Calculated properties

HSE06 with spin-orbit coupling where it matters, over all directions gives CaGaB3O7 (space group Cmme) a conduction-band effective mass of 0.61 mₑ.

r2SCAN+rVV10 predicts that rock-salt CsF (space group #225) has a conduction-band effective mass of 0.59 mₑ.

r2SCAN, over all directions gives KGaO2 (space group I-42d) a conduction-band effective mass of 0.41 mₑ.

r2SCAN, without spin-orbit coupling, over all directions gives Y₂AgAlO₅ (yttrium silver aluminum oxide) (space group #187) a conduction-band effective mass of 0.81 mₑ.

r2SCAN+rVV10 gives Ho2Sn2O7 (space group Fd-3m) a conduction-band effective mass of 0.36 mₑ.

r2SCAN+rVV10 gives ordered Mg₀.₅Zn₀.₅O (space group #33) a conduction-band effective mass of 0.32 mₑ.

DFT (r2SCAN) gives Ga(NH2)F2 (space group Pnma) a conduction-band effective mass of 0.50 mₑ.

HSE06 with spin-orbit coupling where it matters, over all directions gives BaMg₃Ga₂Ge₂O₁₀Cl₂ (space group #5) (carriers: electrons) a conduction-band effective mass of 0.38 mₑ.

DFT (r2SCAN) gives Ga(OH)₂F (space group #19) a conduction-band effective mass of 0.43 mₑ.

r2SCAN, without spin-orbit coupling, over all directions predicts that LiCuAl2S4 (space group P21) has a conduction-band effective mass of 0.36 mₑ.

r2SCAN+rVV10 predicts that Y₆MoH₆O₆ (space group #148) has a conduction-band effective mass of 1.03 mₑ.

As measured, SiO2 (amorphous) has an electron mass of 0.5 m_e (film, tunnelling effective mass, thermally grown thin oxide, Fowler-Nordheim tunnelling). r2SCAN, without spin-orbit coupling, over all directions predicts that α-quartz SiO2 (space group P3121) has a conduction-band effective mass of 0.50 mₑ.

HSE06 with spin-orbit coupling where it matters, over all directions gives Tl₂GeO₃ (space group #15) (carriers: electrons) a conduction-band effective mass of 0.57 mₑ.

DFT (r2SCAN) predicts that magnetoplumbite-type SrGa₁₂O₁₉ has a conduction-band effective mass of 0.29 mₑ.

r2SCAN, without spin-orbit coupling, over all directions predicts that AlCrO₃ (aluminum chromium oxide) (space group #161) has a conduction-band effective mass of 2.98 mₑ.

r2SCAN+rVV10 predicts that weberite-type La₃TaO₇ has a conduction-band effective mass of 1.87 mₑ.

HSE06 without spin-orbit coupling, over all directions gives Mg₇Be₁₅In₂Te₂₄ (magnesium beryllium indium telluride) (space group #1) (carriers: both) a conduction-band effective mass of 1.18 mₑ.

r2SCAN+rVV10, without spin-orbit coupling, over all directions predicts that Mg2SnSiP4 (space group I-4) has a conduction-band effective mass of 0.51 mₑ.

r2SCAN+rVV10 gives TlIn₂(BO₃)₃ (space group #165) a conduction-band effective mass of 0.52 mₑ.

r2SCAN+rVV10 gives Ag₃InF₆ (silver indium fluoride) (space group #132) a conduction-band effective mass of 0.45 mₑ.

r2SCAN+rVV10 gives InVF₃ (indium vanadium fluoride) (space group #221) a conduction-band effective mass of 0.42 mₑ.

HSE06 with spin-orbit coupling where it matters, over all directions gives Ga₂AlRhO₆ (gallium aluminum rhodium oxide) (space group #11) (carriers: electrons) a conduction-band effective mass of 1.02 mₑ.

r2SCAN+rVV10 predicts that GaAl₃Ge₄As₄O₂₄ (space group #25) has a conduction-band effective mass of 0.33 mₑ.

HSE06 with spin-orbit coupling where it matters, over all directions predicts that MgHfO₃ (magnesium hafnium oxide) (space group #161) has a conduction-band effective mass of 0.86 mₑ.